Computed values

Crystal  Space group  Case  Functional  Remark  Result
substitutional defect Ca_W in an unsupported 2H-WSe2 sheet one monolayer thick  -  -  HSE06  such values missed their lab check  trap level Et − Ev (0/1-) 0.88 eV; trap depth Ec − Et (0/1-) 1.20 eV; position of the 0/-1 defect transition level relative to E_vac -4.60 eV; trap level Et − Ev (1-/2-) 1.91 eV; trap depth Ec − Et (1-/2-) 0.17 eV; position of the -1/-2 defect transition level relative to E_vac -3.57 eV
YAG (Y3Al5O12)  Ia-3d  Cu on Al's site, on the 16a site with 6 O neighbours at a mean 1.92 Å  G0W0@r2SCAN + r2SCAN relaxation energies  less sure for a partly filled d or f shell; the carriers may be the host's own; a charge may not be stable; the host's gap may be too narrow; a doubtful quasiparticle; not converged with the cell's size; not checked against measurements  trap level Et − Ev (2+/1+) 0.72 eV
zinc-blende GaAs  F-43m, no. 216  V_Ga–Si_As pair, N↑ − N↓ equivalent to 0 μB at q = -2 and 1 μB at q = -3  DD-r2SCAN  the pair isn't bound at some charges  trap level Et − Ev (2-/3-) 1.09 eV; trap depth Ec − Et (2-/3-) 0.25 eV
Si2CN4  Aea2, no. 41  point defect Ta_Si  r2SCAN with HSE06 band edges  spin-orbit coupling matters here, and is left out; less sure for a partly filled d or f shell; a charge may not be stable; an unsure finite-size correction; the carriers may be the host's own; the host's gap may be too narrow; this method missed its lab check  trap level Et − Ev (2-/3-) 5.68 eV; trap depth Ec − Et (2-/3-) 0.09 eV
Cl on S's site beside Cl on S's site across the layer in free-standing monolayer 2H-WS2  -  -  rev-vdW-DF2  such values missed their lab check  trap level Et − Ev (2+/1+) 0.17 eV; trap depth Ec − Et (2+/1+) 1.69 eV; position of the +2/+1 defect transition level relative to E_vac -5.76 eV; trap level Et − Ev (1+/0) 0.72 eV; trap depth Ec − Et (1+/0) 1.15 eV; position of the +1/0 defect transition level relative to E_vac -5.21 eV
4H-SiC  P63mc, no. 186  V_Si–Ti_Si pair, Si h site and Si k site, spin polarization 2 μB at q=0, 3 μB at q=-1, metastable atomic arrangement at q=0  r2SCAN  the same atoms are lower as another defect; may be a broken-symmetry spin state; the spin is unsure; the pair isn't bound at some charges; this method missed its lab check  trap level Et − Ev (0/1-) 0.63 eV; trap depth Ec − Et (0/1-) 1.97 eV
cubic Sc2O3  Ia-3, no. 206  point defect Ar_i  HSE06  the carriers may be the host's own; a lower state may be missing; the host's gap may be too narrow; this method missed its lab check  trap level Et − Ev (0/1-) 5.24 eV; trap depth Ec − Et (0/1-) 0.47 eV
cubic diamond (C)  -  Si_C–Al_C pair, most stable geometry for each charge state  r2SCAN  the pair may not be bound  trap level Et − Ev (0/1-) 2.66 eV; pressure coefficient of ε(0/-1) − EV 11 meV/GPa; pressure coefficient of EC − ε(0/-1) -6 meV/GPa
α-Al2O3  -  F_O–Ca_Al pair, most stable geometry for each charge state  DD-r2SCAN  not checked against measurements  trap level Et − Ev (0/2-) 9.00 eV; pressure coefficient of ε(0/-2) − EV 16 meV/GPa; pressure coefficient of EC − ε(0/-2) 34 meV/GPa
zincite (ZnO)  -  V_O–Ga_Zn pair, spin state with total moment 0 μB for defect charge +3 and 1 μB for defect charge +2, metastable form of the defect at charge +3  r2SCAN  one charge is never the lowest (negative U); the pair isn't bound at some charges; this method missed its lab check  trap level Et − Ev (3+/2+) 0.22 eV; trap depth Ec − Et (3+/2+) 1.04 eV
added Mo atom in a-Y2Si2O7  -  cell average, taking the minimum-energy configuration from each cell  PBEsol on r2SCAN geometries  not checked against measurements; a learned potential made the glass  trap level Et − Ev (5+/4+) 0.73 eV; trap level Et − Ev (4+/3+) 1.55 eV; trap level Et − Ev (3+/2+) 2.22 eV; trap level Et − Ev (2+/1+) 2.43 eV; trap level Et − Ev (1+/0) 3.10 eV
stibnite Sb2S3  Pnma  Ge on S's site, on the 4c site with 3 Sb neighbours at a mean 2.75 Å  G0W0@r2SCAN + r2SCAN+rVV10 relaxation energies  not converged with the cell's size; not checked against measurements  trap level Et − Ev (2+/0) 0.97 eV
HfSiO4  I41/amd  interstitial Ti  G0W0@r2SCAN + r2SCAN relaxation energies  a lower state may be missing; less sure for a partly filled d or f shell; an unsure finite-size correction; the host's gap may be too narrow; not converged with the cell's size; not checked against measurements  trap level Et − Ev (4+/3+) 2.47 eV
MgO  Fm-3m, no. 225  point defect Zr_Mg, N↑ − N↓ equivalent to 0 μB at q = +2 and 1 μB at q = +1  HISS  this method missed its lab check  trap level Et − Ev (2+/1+) 5.50 eV; trap depth Ec − Et (2+/1+) 2.31 eV
HfZrO4  P21, no. 4  point defect Ag_Zr, alloy with an ordered atomic arrangement  HSE06  less sure for a partly filled d or f shell; the host's gap may be too narrow  trap level Et − Ev (1+/1-) 1.28 eV; trap depth Ec − Et (1+/1-) 4.45 eV; trap level Et − Ev (1-/2-) 1.76 eV; trap depth Ec − Et (1-/2-) 3.97 eV; trap level Et − Ev (2-/3-) 2.81 eV; trap depth Ec − Et (2-/3-) 2.93 eV
Al2SbAs  P-4m2  interstitial Ni, an ordered alloy  HSE06  a lower state may be missing; spin-orbit coupling matters here, and is left out; less sure for a partly filled d or f shell; this method missed its lab check  trap level Et − Ev (1+/0) 0.47 eV; trap depth Ec − Et (1+/0) 0.87 eV
substitutional Mn on the Zr site in freestanding 1T-ZrSe2 monolayer  -  -  r2SCAN+rVV10+SOC  such values missed their lab check  trap level Et − Ev (2+/0) -0.75 eV; trap depth Ec − Et (2+/0) 1.44 eV; position of the +2/0 defect transition level relative to E_vac -6.59 eV
added Ti atom in a-AlN  -  cell average, taking the minimum-energy configuration from each cell  HSE06 on r2SCAN geometries  not checked against measurements; a learned potential made the glass; an electronic state is unsure  trap level Et − Ev (2+/1+) 1.68 eV; trap level Et − Ev (1+/0) 2.74 eV
interstitial Sn atom in porous organosilicate glass (SiCOH) with two methyls per three Si atoms  -  cell average, taking the minimum-energy configuration from each cell  r2SCAN+rVV10 on r2SCAN geometries  not checked against measurements; the glass is a bond-switching model  trap level Et − Ev (2+/1+) 1.67 eV; trap level Et − Ev (1+/0) 2.91 eV
MgAl2O4 spinel  Fd-3m, no. 227  point defect W_Mg  r2SCAN with HSE06 band edges  spin-orbit coupling matters here, and is left out; less sure for a partly filled d or f shell; an unsure finite-size correction; the host's gap may be too narrow  trap level Et − Ev (4+/3+) 1.81 eV; trap depth Ec − Et (4+/3+) 5.37 eV; trap level Et − Ev (3+/2+) 2.33 eV; trap depth Ec − Et (3+/2+) 4.85 eV
one excess Sn atom in hydrogenated a-Si with 10% H  -  cell average, taking the minimum-energy configuration from each cell  PBEsol on r2SCAN geometries  not checked against measurements; a learned potential made the glass; this method may prefer other sites; a charge between them is left out, as it didn't stay on the guest  trap level Et − Ev (2+/0) 0.23 eV
BN  F-43m, no. 216  point defect Br_N  G0W0@r2SCAN + r2SCAN relaxation energies  a charge may not be stable; the host's gap may be too narrow; not converged with the cell's size; not checked against measurements  trap level Et − Ev (0/1-) 6.31 eV
an extra Ag atom in organosilicate glass (SiCOH) with two methyl groups to three Si  -  mean over cells' lowest sites  r2SCAN+rVV10 on r2SCAN geometries  not checked against measurements; the glass is a bond-switching model; inside a band  trap level Et − Ev (2+/1+) -0.99 eV
CuAu-ordered GaAlAs2  P-4m2  Mn on Al's site, an ordered alloy  HSE06  may be too deep; less sure for a partly filled d or f shell; this method missed its lab check  trap level Et − Ev (0/1-) 0.33 eV; trap depth Ec − Et (0/1-) 1.51 eV